First-principles data

1. zircon scandium vanadate, rhenium dopant on a scandium site, 1 of 6 replaced: r²SCAN total magnetic moment per cell 2 Bohr magnetons
2. Mg2Ga (P63/mmc), (0001) surface, 21.6 Å film: HSE12 DOS within ~0.2 eV of E_F 0.297 states/eV per atom
3. HgCd₃Mg₂S₆ (Cm, No. 8), arsenic dopant on a sulfur site (next to 3 Cd and 1 Mg), 1 of 18 replaced: HSE06 calculated largest E_g near the Fermi energy 0.990 eV, total magnetic moment per cell 1 Bohr magnetons, maximum spin magnetic moment on a single atom 0.286 Bohr magnetons
4. Al₄Pt₇Sn (Cm, No. 8), intermediate pair configuration: HSE06 DOS within ~0.4 eV of E_F 0.248 states/eV per atom
5. WNbTiN₃ (P-6, No. 174), neutral tungsten vacancy defect, 36-atom simulation cell: MVS (remark: doubtful: the average over energy may be far from the value at the Fermi level itself, and can even change the other way) DOS within ~0.4 eV of E_F 0.156 states/eV per atom
6. AlY₄Cl₅ (P-1, No. 2), neutral aluminum self-interstitial, 30-atom host supercell, chemical potentials taken from the elemental phases: HSE06 (remark: doubtful: it includes the strain energy of another functional's geometry) E_f 1.24 eV
7. full-Heusler GaMnCo₂, nickel dopant on a gallium site, x_Ni = 25%: rev-vdW-DF2 DOS within ~0.4 eV of E_F 0.905 states/eV per atom, spin polarization around the Fermi energy 17.53 %, total magnetic moment per cell 18.77 Bohr magnetons, maximum spin magnetic moment on a single atom 2.646 Bohr magnetons
8. Hg₃ZnCd₂S₃Se₃ (Cm, No. 8): SOGGA11-X strong-absorption onset (α = 10 μm⁻¹) 3.238 eV, reflectance R at λ = 589 nm 17.96 %, n at 589 nm 2.471, optical constant k at λ = 589 nm 0.000, n at 193 nm 2.290, optical constant k at λ = 193 nm 0.988
9. In8Te2Se3S3 (Cm), sheet, 2 layers: HISS (remark: doubtful) valence band maximum below the vacuum level 6.03 eV
10. CrRbC₂O₆ (R-3, No. 148), neutral carbon self-interstitial, 40-atom simulation cell: r²SCAN calculated largest E_g near the Fermi energy 2.279 eV, calculated HOMO-LUMO energy gap ΔE_HL 2.279 eV
11. LiNbO3-type ZnSnO3 (R3c): DD-RSH-CAM calculated largest E_g near the Fermi energy 4.189 eV, calculated HOMO-LUMO energy gap ΔE_HL 4.189 eV [experiment: band gap 3.4 eV]
12. ordered Ta₀.₃₇₅Nb₀.₆₂₅Co (Cm, No. 8): r²SCAN mass density 10.86 g/cm³, average nearest-neighbor distance 2.526 Å, lattice constant a 9.972 Å, cell length b 7.856 Å, lattice parameter c 6.577 Å, cell angle beta (conventional cell) 118.6 °
13. MoHf₂O₆ (P-1, No. 2), iron dopant on a molybdenum site, 1 of 4 replaced: HSE06 (remark: doubtful: the cell isn't fully relaxed) calculated largest E_g near the Fermi energy 1.576 eV, calculated HOMO-LUMO energy gap ΔE_HL 1.576 eV, total magnetic moment per cell 8 Bohr magnetons, maximum spin magnetic moment on a single atom 3.550 Bohr magnetons
14. CrHf₂N₃ (I4/mmm, No. 139), (001) face, 6.6 Å thin film: r²SCAN workfunction 2.26 eV
15. Ni₃Pt₃Fe₂ (Pmmm, No. 47), neutral nickel vacancy defect (site 3 of 3), 32-atom host supercell, chemical potentials taken from the elemental phases: r²SCAN E_f 1.35 eV
16. Zn₄AgCa (F-43m, No. 216), neutral zinc vacancy defect, 24-atom host supercell, chemical potentials taken from the elemental phases: LDA (remark: doubtful: it includes the strain energy of another functional's geometry) E_f 0.41 eV
17. H₆AlO₄I (C2/c, No. 15), silicon dopant on an aluminum site, 1 of 4 replaced: r²SCAN lattice constant a 9.623 Å, lattice parameter c 5.133 Å, average of the 6 shortest interatomic distances from the doping site 1.791 Å, change in cell volume per atom -0.142 %
18. MnAl6 (Cmcm), As substituting for Mn, 1 in 4: r²SCAN+rVV10 DOS within ~0.4 eV of E_F 0.382 states/eV per atom
19. Zn₂CdSTe₂ (Imm2, No. 44), (010) face, 12.8 Å thin film: GGA-PBEsol γ_surf 0.35 J m⁻²
20. AlCu₃ (P6₃/mmc, No. 194), neutral aluminum-on-copper antisite defect, supercell size: 24 atoms, chemical potential limit: Al-rich: HSE06 (remark: doubtful: it includes the strain energy of another functional's geometry) E_f -0.31 eV
21. TaLaBa₂O₆ (R-3, No. 148), magnesium dopant on a tantalum site, 1 of 4 replaced: HSE06 calculated largest E_g near the Fermi energy 3.761 eV, calculated HOMO-LUMO energy gap ΔE_HL 0.167 eV, total magnetic moment per cell 3 Bohr magnetons, maximum spin magnetic moment on a single atom 0.472 Bohr magnetons
22. Al₃RuTi₂ (P6₃/mmc, No. 194), (10-10) face, 4.4 Å thin film: GGA-PBEsol workfunction 3.87 eV
23. Zr₂CuSb₃ (P-4m2, No. 115), germanium dopant on an antimony site (8-fold site), 1 of 12 replaced: SevenNet-l3i5 (machine-learned potential) energy of substitution 0.32 eV
24. Ir₃Ti (P6₃/mmc, No. 194), niobium dopant on a titanium site, 1 of 6 replaced: AM05 DOS within ~0.4 eV of E_F 0.814 states/eV per atom